DFT results

* FeMnNi [No. 42], uniaxially strained by +2% along [100]: GGA-PBE lattice constant a 3.566 Å, lattice constant b 3.558 Å, lattice constant c 10.52 Å, density 8.432 g/cm³, mean distance to the nearest neighbour 2.480 Å, shortest distance from Fe to its first shell of neighbours 2.465 Å
* ordered Cd0.75Zn0.25S [No. 215], 1.5 GPa: r²SCAN volume 23.2 Å³/atom
* CsCl-type MgAu: GGA-PBE elastic Debye temperature 220.6 K
* Pb2ZrNbO6 [No. 123]: SevenNet-0 (machine-learned potential) volume 14.4 Å³/atom